Relaxed structures from a DFT study of HNMe2 adsorbed on Ge(100)-(2×1), with one SH and one H on each dimer, and every SH on the same side of the row

They can include metastable forms and reference structures, such as a clean host or a free molecule. Learned potentials proposed many of the starting structures, and made any amorphous part.

A slab (C2Ge56H31NS4), relaxed in r2SCAN+rVV10 with the first 32 atoms held:
94
Lattice="11.3135 0 0 0 11.3135 0 0 0 33" pbc="T T F"
H 3.677 0.849 5.008
H 9.332 0.846 5.002
H 4.809 1.98 5.006
H 10.468 1.982 5.001
H 0.847 3.673 5.001
H 6.505 3.678 5.008
H 1.982 4.81 5.002
H 7.637 4.81 5.006
H 3.675 6.502 5
H 9.333 6.506 5.008
H 4.812 7.638 5.001
H 10.465 7.64 5.005
H 0.85 9.334 5.009
H 6.503 9.33 5.001
H 1.98 10.467 5.006
H 7.641 10.466 5
Ge 2.828 0 5.938
Ge 8.485 0 5.938
Ge 0 2.828 5.938
Ge 5.657 2.828 5.938
Ge 2.828 5.657 5.938
Ge 8.485 5.657 5.938
Ge 0 8.485 5.938
Ge 5.657 8.485 5.938
Ge 1.414 1.414 7.353
Ge 7.071 1.414 7.353
Ge 4.243 4.243 7.353
Ge 9.899 4.243 7.353
Ge 1.414 7.071 7.353
Ge 7.071 7.071 7.353
Ge 4.243 9.899 7.353
Ge 9.899 9.899 7.353
Ge 11.292 0.022 8.758
Ge 8.505 2.808 8.76
Ge 2.806 2.85 8.76
Ge 0.022 5.635 8.755
Ge 5.639 5.678 8.76
Ge 2.849 8.464 8.759
Ge 8.462 8.506 8.762
Ge 5.677 11.293 8.758
Ge 4.24 1.412 10.088
Ge 7.076 4.246 10.094
Ge 9.904 7.069 10.085
Ge 1.413 9.9 10.086
Ge 4.249 7.073 10.249
Ge 9.896 1.411 10.251
Ge 1.411 4.243 10.251
Ge 7.066 9.902 10.254
Ge 0 8.485 11.448
Ge 5.662 2.821 11.452
Ge 8.501 5.654 11.46
Ge 2.836 11.302 11.456
Ge 11.307 2.826 11.707
Ge 2.826 5.666 11.7
Ge 5.656 8.488 11.716
Ge 8.486 11.308 11.713
Ge 1.484 1.332 12.99
Ge 6.989 1.482 13.011
Ge 4.31 4.166 12.989
Ge 9.839 4.32 13.023
Ge 7.193 7.033 12.998
Ge 1.347 7.16 12.996
Ge 9.952 9.792 13.003
Ge 4.162 9.972 13.026
Ge 3.356 2.293 14.247
Ge 6.195 5.153 14.2
Ge 10.805 6.202 14.247
Ge 0.498 10.787 14.243
Ge 5.134 0.519 14.282
Ge 7.951 3.354 14.254
Ge 2.29 9.017 14.282
Ge 9.021 7.968 14.38
H 5.492 0.173 15.736
H 8.26 3.002 15.725
H 11.248 5.839 15.676
H 2.648 8.643 15.73
H 6.294 6.964 16.231
S 11.156 0.173 16.277
S 2.795 3.003 16.311
S 5.582 5.808 16.299
S 8.577 8.449 16.445
H 10.351 10.412 16.488
H 2.254 1.825 16.68
H 9.913 4.384 16.844
H 7.709 5.25 17.233
H 8.732 6.565 17.169
N 8.507 5.667 17.741
C 9.649 4.736 17.837
H 10.495 5.265 18.271
H 9.374 3.889 18.464
H 7.195 6.838 18.872
C 8.015 6.146 19.049
H 7.675 5.301 19.644
H 8.826 6.665 19.554

A slab (C2Ge56H31NS4), relaxed in r2SCAN+rVV10 with the first 32 atoms held:
94
Lattice="11.3135 0 0 0 11.3135 0 0 0 33" pbc="T T F"
H 3.677 0.849 5.008
H 9.332 0.846 5.002
H 4.809 1.98 5.006
H 10.468 1.982 5.001
H 0.847 3.673 5.001
H 6.505 3.678 5.008
H 1.982 4.81 5.002
H 7.637 4.81 5.006
H 3.675 6.502 5
H 9.333 6.506 5.008
H 4.812 7.638 5.001
H 10.465 7.64 5.005
H 0.85 9.334 5.009
H 6.503 9.33 5.001
H 1.98 10.467 5.006
H 7.641 10.466 5
Ge 2.828 0 5.938
Ge 8.485 0 5.938
Ge 0 2.828 5.938
Ge 5.657 2.828 5.938
Ge 2.828 5.657 5.938
Ge 8.485 5.657 5.938
Ge 0 8.485 5.938
Ge 5.657 8.485 5.938
Ge 1.414 1.414 7.353
Ge 7.071 1.414 7.353
Ge 4.243 4.243 7.353
Ge 9.899 4.243 7.353
Ge 1.414 7.071 7.353
Ge 7.071 7.071 7.353
Ge 4.243 9.899 7.353
Ge 9.899 9.899 7.353
Ge 11.291 0.023 8.759
Ge 8.506 2.807 8.759
Ge 2.805 2.851 8.76
Ge 0.021 5.635 8.755
Ge 5.638 5.679 8.761
Ge 2.847 8.467 8.758
Ge 8.461 8.507 8.762
Ge 5.676 11.294 8.758
Ge 4.237 1.411 10.088
Ge 7.076 4.245 10.091
Ge 9.904 7.07 10.083
Ge 1.411 9.902 10.088
Ge 4.247 7.079 10.248
Ge 9.894 1.412 10.254
Ge 1.409 4.242 10.251
Ge 7.066 9.904 10.254
Ge 5.664 2.819 11.448
Ge 11.31 8.487 11.449
Ge 8.501 5.652 11.457
Ge 2.833 11.303 11.46
Ge 11.309 2.825 11.71
Ge 2.821 5.673 11.695
Ge 5.652 8.495 11.717
Ge 8.483 11.309 11.716
Ge 1.483 1.329 12.996
Ge 6.982 1.48 13.016
Ge 4.309 4.171 12.973
Ge 9.84 4.322 13.023
Ge 7.192 7.036 12.989
Ge 1.345 7.164 12.997
Ge 9.951 9.795 13.005
Ge 4.16 9.978 13.034
Ge 3.342 2.316 14.246
Ge 6.2 5.15 14.186
Ge 10.802 6.206 14.248
Ge 5.12 0.534 14.294
Ge 7.953 3.353 14.25
Ge 2.286 9.02 14.285
Ge 0.492 10.788 14.254
Ge 9.013 7.969 14.375
H 5.487 0.184 15.744
H 8.255 3.014 15.726
H 11.245 5.843 15.678
H 2.645 8.638 15.73
H 6.279 6.964 16.241
S 11.145 0.15 16.289
S 2.641 2.974 16.292
H 3.365 4.108 16.288
S 5.605 5.784 16.304
S 8.53 8.447 16.432
H 10.287 10.422 16.447
H 9.93 4.391 16.863
H 7.725 5.253 17.248
H 8.739 6.572 17.173
N 8.521 5.678 17.752
C 9.666 4.751 17.854
H 10.512 5.285 18.281
H 9.394 3.908 18.487
H 7.208 6.856 18.874
C 8.027 6.165 19.057
H 8.838 6.688 19.56
H 7.688 5.323 19.657

A slab (C2Ge56H31NS4), relaxed in r2SCAN+rVV10 with the first 32 atoms held:
94
Lattice="11.3135 0 0 0 11.3135 0 0 0 33" pbc="T T F"
H 3.677 0.849 5.008
H 9.332 0.846 5.002
H 4.809 1.98 5.006
H 10.468 1.982 5.001
H 0.847 3.673 5.001
H 6.505 3.678 5.008
H 1.982 4.81 5.002
H 7.637 4.81 5.006
H 3.675 6.502 5
H 9.333 6.506 5.008
H 4.812 7.638 5.001
H 10.465 7.64 5.005
H 0.85 9.334 5.009
H 6.503 9.33 5.001
H 1.98 10.467 5.006
H 7.641 10.466 5
Ge 2.828 0 5.938
Ge 8.485 0 5.938
Ge 0 2.828 5.938
Ge 5.657 2.828 5.938
Ge 2.828 5.657 5.938
Ge 8.485 5.657 5.938
Ge 0 8.485 5.938
Ge 5.657 8.485 5.938
Ge 1.414 1.414 7.353
Ge 7.071 1.414 7.353
Ge 4.243 4.243 7.353
Ge 9.899 4.243 7.353
Ge 1.414 7.071 7.353
Ge 7.071 7.071 7.353
Ge 4.243 9.899 7.353
Ge 9.899 9.899 7.353
Ge 11.291 0.021 8.765
Ge 8.51 2.802 8.755
Ge 2.807 2.85 8.76
Ge 0.022 5.637 8.759
Ge 5.632 5.68 8.76
Ge 2.842 8.469 8.758
Ge 8.465 8.507 8.761
Ge 5.678 11.293 8.757
Ge 4.239 1.41 10.086
Ge 7.07 4.234 10.077
Ge 9.911 7.081 10.091
Ge 1.414 9.902 10.098
Ge 4.231 7.074 10.248
Ge 7.076 9.906 10.25
Ge 9.897 1.416 10.26
Ge 1.409 4.24 10.252
Ge 5.664 2.816 11.447
Ge 8.5 5.639 11.429
Ge 2.829 0.003 11.462
Ge 0.001 8.493 11.477
Ge 8.486 -0.001 11.722
Ge 0.008 2.821 11.72
Ge 2.814 5.663 11.708
Ge 5.641 8.502 11.692
Ge 7.138 6.99 12.94
Ge 1.473 1.311 13.021
Ge 6.982 1.48 13.019
Ge 4.301 4.152 12.978
Ge 9.823 4.316 13.009
Ge 1.343 7.156 13.031
Ge 10.011 9.868 13.035
Ge 4.166 9.985 13.016
Ge 6.204 5.105 14.198
Ge 8.993 7.965 14.191
Ge 5.117 0.534 14.29
Ge 3.332 2.308 14.267
Ge 7.971 3.336 14.268
Ge 10.773 6.187 14.269
Ge 2.299 9.035 14.275
Ge 0.521 10.829 14.411
H 5.491 0.165 15.734
H 8.306 3.016 15.733
H 11.09 5.831 15.736
H 2.749 8.624 15.696
H 4.876 6.599 16.077
S 8.206 8.598 16.236
S 2.712 2.985 16.315
S 0.081 0.158 16.41
H 3.752 3.843 16.418
S 5.749 5.617 16.375
H 7.503 7.455 16.435
H 1.041 7.564 17.063
H 11.213 9.748 17.254
H 10.158 8.442 17.398
N 10.953 8.884 17.892
C 0.779 7.963 18.04
H 1.626 8.517 18.441
H 0.514 7.146 18.709
H 9.631 10.119 18.931
C 10.463 9.455 19.159
H 11.267 10.029 19.615
H 10.14 8.659 19.827

A slab (C2Ge56H31NS4), relaxed in r2SCAN+rVV10 with the first 32 atoms held:
94
Lattice="11.3135 0 0 0 11.3135 0 0 0 33" pbc="T T F"
H 3.677 0.849 5.008
H 9.332 0.846 5.002
H 4.809 1.98 5.006
H 10.468 1.982 5.001
H 0.847 3.673 5.001
H 6.505 3.678 5.008
H 1.982 4.81 5.002
H 7.637 4.81 5.006
H 3.675 6.502 5
H 9.333 6.506 5.008
H 4.812 7.638 5.001
H 10.465 7.64 5.005
H 0.85 9.334 5.009
H 6.503 9.33 5.001
H 1.98 10.467 5.006
H 7.641 10.466 5
Ge 2.828 0 5.938
Ge 8.485 0 5.938
Ge 0 2.828 5.938
Ge 5.657 2.828 5.938
Ge 2.828 5.657 5.938
Ge 8.485 5.657 5.938
Ge 0 8.485 5.938
Ge 5.657 8.485 5.938
Ge 1.414 1.414 7.353
Ge 7.071 1.414 7.353
Ge 4.243 4.243 7.353
Ge 9.899 4.243 7.353
Ge 1.414 7.071 7.353
Ge 7.071 7.071 7.353
Ge 4.243 9.899 7.353
Ge 9.899 9.899 7.353
Ge 11.292 0.021 8.758
Ge 2.808 2.848 8.762
Ge 8.506 2.808 8.759
Ge 0.023 5.633 8.754
Ge 5.635 5.679 8.758
Ge 2.851 8.465 8.759
Ge 8.46 8.509 8.762
Ge 5.675 11.294 8.759
Ge 4.243 1.414 10.097
Ge 7.069 4.243 10.087
Ge 9.9 7.067 10.078
Ge 1.415 9.901 10.087
Ge 9.895 1.409 10.25
Ge 1.415 4.245 10.251
Ge 4.249 7.077 10.251
Ge 7.063 9.905 10.256
Ge 8.487 5.658 11.445
Ge 0.001 8.479 11.44
Ge 5.668 2.822 11.461
Ge 2.835 11.303 11.464
Ge 8.479 0.001 11.715
Ge 11.31 2.826 11.7
Ge 2.833 5.663 11.702
Ge 5.657 8.488 11.723
Ge 1.485 1.338 12.997
Ge 6.996 1.492 13.031
Ge 4.323 4.175 12.995
Ge 9.808 4.303 12.99
Ge 7.18 7.017 13.003
Ge 1.343 7.152 12.993
Ge 9.947 9.784 12.983
Ge 4.165 9.975 13.037
Ge 3.357 2.303 14.249
Ge 6.188 5.159 14.245
Ge 10.782 6.174 14.208
Ge 0.479 10.789 14.229
Ge 5.134 0.526 14.292
Ge 7.954 3.365 14.285
Ge 2.275 9.021 14.276
Ge 9.005 7.968 14.367
H 11.234 5.702 15.614
H 5.484 0.178 15.746
H 8.332 3.016 15.733
H 2.607 8.639 15.736
S 11.077 0.149 16.259
S 2.652 2.878 16.313
S 5.515 5.825 16.286
H 10.054 10.565 16.29
S 8.502 8.495 16.416
H 6.563 6.672 16.46
H 3.824 3.439 16.67
H 0.406 7.203 16.865
H 10.21 7.926 17.148
N 11.111 7.503 17.629
H 10.177 5.628 17.71
H 0.748 9.367 17.806
C 10.668 6.317 18.393
C 0.466 8.535 18.448
H 0.211 5.838 18.863
H 1.342 8.107 18.934
H 9.955 6.648 19.145
H 11.071 8.886 19.196

A slab (C2Ge56H31NS4), relaxed in r2SCAN+rVV10 with the first 32 atoms held:
94
Lattice="11.3135 0 0 0 11.3135 0 0 0 33" pbc="T T F"
H 3.677 0.849 5.008
H 9.332 0.846 5.002
H 4.809 1.98 5.006
H 10.468 1.982 5.001
H 0.847 3.673 5.001
H 6.505 3.678 5.008
H 1.982 4.81 5.002
H 7.637 4.81 5.006
H 3.675 6.502 5
H 9.333 6.506 5.008
H 4.812 7.638 5.001
H 10.465 7.64 5.005
H 0.85 9.334 5.009
H 6.503 9.33 5.001
H 1.98 10.467 5.006
H 7.641 10.466 5
Ge 2.828 0 5.938
Ge 8.485 0 5.938
Ge 0 2.828 5.938
Ge 5.657 2.828 5.938
Ge 2.828 5.657 5.938
Ge 8.485 5.657 5.938
Ge 0 8.485 5.938
Ge 5.657 8.485 5.938
Ge 1.414 1.414 7.353
Ge 7.071 1.414 7.353
Ge 4.243 4.243 7.353
Ge 9.899 4.243 7.353
Ge 1.414 7.071 7.353
Ge 7.071 7.071 7.353
Ge 4.243 9.899 7.353
Ge 9.899 9.899 7.353
Ge 11.291 0.023 8.759
Ge 2.806 2.85 8.76
Ge 8.507 2.806 8.759
Ge 0.022 5.634 8.755
Ge 5.639 5.679 8.761
Ge 2.848 8.466 8.759
Ge 8.462 8.506 8.762
Ge 5.677 11.293 8.758
Ge 4.238 1.411 10.089
Ge 7.077 4.245 10.091
Ge 9.904 7.069 10.084
Ge 1.412 9.902 10.088
Ge 4.249 7.078 10.248
Ge 9.895 1.41 10.253
Ge 1.411 4.242 10.251
Ge 7.067 9.902 10.254
Ge 5.665 2.819 11.449
Ge 11.311 8.487 11.449
Ge 8.503 5.651 11.458
Ge 2.835 11.302 11.461
Ge 11.311 2.823 11.708
Ge 2.825 5.671 11.694
Ge 5.654 8.493 11.718
Ge 8.485 11.306 11.716
Ge 1.484 1.328 12.998
Ge 6.983 1.477 13.014
Ge 4.311 4.171 12.976
Ge 9.844 4.319 13.02
Ge 7.194 7.034 12.992
Ge 1.349 7.164 12.993
Ge 9.952 9.793 13.008
Ge 4.162 9.977 13.034
Ge 3.344 2.315 14.247
Ge 7.956 3.349 14.246
Ge 6.205 5.147 14.191
Ge 10.807 6.203 14.242
Ge 5.122 0.533 14.294
Ge 2.288 9.019 14.284
Ge 0.494 10.786 14.255
Ge 9.019 7.962 14.377
H 5.489 0.184 15.744
H 8.256 3.007 15.721
H 11.253 5.846 15.672
H 2.647 8.635 15.729
S 11.148 0.145 16.292
S 2.646 2.973 16.294
H 3.377 4.103 16.292
S 5.635 5.768 16.318
H 6.328 6.938 16.262
S 8.551 8.41 16.445
H 10.297 10.413 16.453
H 9.986 4.332 16.811
H 7.785 5.194 17.221
H 8.797 6.513 17.156
N 8.585 5.613 17.723
C 9.729 4.682 17.807
H 10.579 5.209 18.235
H 9.459 3.833 18.433
H 7.284 6.779 18.873
C 8.102 6.082 19.039
H 8.918 6.594 19.544
H 7.764 5.232 19.628

A slab (C2Ge56H31NS4), relaxed in r2SCAN+rVV10 with the first 32 atoms held:
94
Lattice="11.3135 0 0 0 11.3135 0 0 0 33" pbc="T T F"
H 3.677 0.849 5.008
H 9.332 0.846 5.002
H 4.809 1.98 5.006
H 10.468 1.982 5.001
H 0.847 3.673 5.001
H 6.505 3.678 5.008
H 1.982 4.81 5.002
H 7.637 4.81 5.006
H 3.675 6.502 5
H 9.333 6.506 5.008
H 4.812 7.638 5.001
H 10.465 7.64 5.005
H 0.85 9.334 5.009
H 6.503 9.33 5.001
H 1.98 10.467 5.006
H 7.641 10.466 5
Ge 2.828 0 5.938
Ge 8.485 0 5.938
Ge 0 2.828 5.938
Ge 5.657 2.828 5.938
Ge 2.828 5.657 5.938
Ge 8.485 5.657 5.938
Ge 0 8.485 5.938
Ge 5.657 8.485 5.938
Ge 1.414 1.414 7.353
Ge 7.071 1.414 7.353
Ge 4.243 4.243 7.353
Ge 9.899 4.243 7.353
Ge 1.414 7.071 7.353
Ge 7.071 7.071 7.353
Ge 4.243 9.899 7.353
Ge 9.899 9.899 7.353
Ge 11.295 0.022 8.762
Ge 2.807 2.846 8.761
Ge 8.508 2.807 8.757
Ge 0.022 5.633 8.758
Ge 5.635 5.681 8.759
Ge 2.848 8.466 8.758
Ge 8.46 8.508 8.758
Ge 5.676 11.295 8.759
Ge 4.241 1.412 10.094
Ge 7.072 4.243 10.082
Ge 9.897 7.07 10.079
Ge 1.42 9.903 10.093
Ge 9.902 1.417 10.253
Ge 1.41 4.236 10.253
Ge 4.238 7.073 10.25
Ge 7.068 9.903 10.251
Ge 5.662 2.831 11.449
Ge 8.495 5.647 11.448
Ge 0 8.48 11.441
Ge 2.843 11.302 11.472
Ge 8.48 0.01 11.707
Ge 11.311 2.827 11.724
Ge 2.819 5.657 11.701
Ge 5.647 8.495 11.708
Ge 1.499 1.332 13.012
Ge 6.992 1.499 13.006
Ge 4.316 4.173 12.992
Ge 9.821 4.323 13.024
Ge 7.149 7.001 12.975
Ge 1.327 7.143 12.992
Ge 9.982 9.832 12.984
Ge 4.172 9.969 13.045
Ge 6.197 5.137 14.249
Ge 9.018 7.961 14.231
Ge 5.146 0.536 14.28
Ge 3.362 2.312 14.27
Ge 7.957 3.352 14.277
Ge 10.793 6.184 14.278
Ge 2.302 8.973 14.273
Ge 0.542 10.767 14.264
H 5.565 0.21 15.721
H 8.304 2.998 15.731
H 11.153 5.84 15.73
H 2.641 8.532 15.7
H 5.156 6.81 16.241
S 11.308 0.162 16.319
S 2.695 2.931 16.317
S 8.429 8.676 16.284
S 5.793 5.621 16.415
H 3.692 3.831 16.467
H 7.86 7.499 16.627
H 10.734 10.312 16.684
H 3.583 10.469 16.719
H 5.686 9.382 16.859
N 4.911 8.969 17.37
C 3.912 9.997 17.644
H 3.037 9.538 18.109
H 4.278 10.787 18.317
H 6.217 7.687 18.401
C 5.42 8.4 18.612
H 4.615 7.862 19.117
H 5.808 9.159 19.309

A slab (C2Ge56H31NS4), relaxed in r2SCAN+rVV10 with the first 32 atoms held:
94
Lattice="11.3135 0 0 0 11.3135 0 0 0 33" pbc="T T F"
H 3.677 0.849 5.008
H 9.332 0.846 5.002
H 4.809 1.98 5.006
H 10.468 1.982 5.001
H 0.847 3.673 5.001
H 6.505 3.678 5.008
H 1.982 4.81 5.002
H 7.637 4.81 5.006
H 3.675 6.502 5
H 9.333 6.506 5.008
H 4.812 7.638 5.001
H 10.465 7.64 5.005
H 0.85 9.334 5.009
H 6.503 9.33 5.001
H 1.98 10.467 5.006
H 7.641 10.466 5
Ge 2.828 0 5.938
Ge 8.485 0 5.938
Ge 0 2.828 5.938
Ge 5.657 2.828 5.938
Ge 2.828 5.657 5.938
Ge 8.485 5.657 5.938
Ge 0 8.485 5.938
Ge 5.657 8.485 5.938
Ge 1.414 1.414 7.353
Ge 7.071 1.414 7.353
Ge 4.243 4.243 7.353
Ge 9.899 4.243 7.353
Ge 1.414 7.071 7.353
Ge 7.071 7.071 7.353
Ge 4.243 9.899 7.353
Ge 9.899 9.899 7.353
Ge 11.291 0.021 8.76
Ge 8.511 2.805 8.758
Ge 2.807 2.85 8.762
Ge 0.022 5.633 8.758
Ge 5.635 5.676 8.759
Ge 2.846 8.47 8.76
Ge 8.463 8.508 8.759
Ge 5.675 11.293 8.757
Ge 4.239 1.408 10.091
Ge 7.072 4.236 10.084
Ge 9.904 7.074 10.084
Ge 1.415 9.91 10.096
Ge 4.235 7.067 10.244
Ge 7.069 9.903 10.248
Ge 9.907 1.418 10.256
Ge 1.409 4.24 10.256
Ge 5.669 2.811 11.448
Ge 8.493 5.651 11.442
Ge 2.818 0.015 11.474
Ge 0.013 8.476 11.454
Ge 8.486 0.005 11.705
Ge 0.011 2.821 11.73
Ge 2.823 5.657 11.708
Ge 5.642 8.491 11.692
Ge 6.994 1.474 13.021
Ge 4.288 4.123 12.971
Ge 9.83 4.329 13.007
Ge 7.142 7.004 12.969
Ge 1.343 7.148 13.024
Ge 9.988 9.834 12.985
Ge 4.156 9.969 12.999
Ge 1.521 1.37 13.061
Ge 7.952 3.372 14.243
Ge 6.153 5.127 14.189
Ge 9.014 7.962 14.224
Ge 5.113 0.512 14.25
Ge 10.79 6.184 14.282
Ge 2.307 9.011 14.283
Ge 0.533 10.792 14.268
Ge 3.379 2.326 14.392
H 5.483 0.068 15.677
H 8.308 3.07 15.717
H 11.128 5.829 15.738
H 2.677 8.648 15.729
S 11.246 0.11 16.341
H 4.432 4.879 16.285
S 5.5 5.747 16.276
S 8.399 8.704 16.271
S 3.027 2.909 16.444
H 10.58 10.278 16.593
H 7.866 7.535 16.674
H 7.015 1.345 16.801
H 4.892 2.631 17.139
H 6.261 3.58 17.219
N 5.803 2.802 17.715
C 6.676 1.613 17.797
H 6.102 0.79 18.218
H 7.535 1.835 18.429
H 4.704 4.159 18.868
C 5.345 3.296 19.031
H 4.774 2.505 19.514
H 6.205 3.57 19.639
